DFT results

When Zn4Mg2Se5Te (#8) is calculated with PBEsol, the directional harmonic mean hole mass ⟨1/m_h*⟩⁻¹ is 0.316 mₑ.